| Formula | Space group | System | Functional | Work function [eV] |
|---|---|---|---|---|
| Co7Ti2 | Fmmm | (001) surface, 17.4 Å film | DFT (PBEsol) | 4.94 |
| Au5Hf | C2/m | (110) surface, 14.4 Å film | DFT (PBEsol) | 5.15 |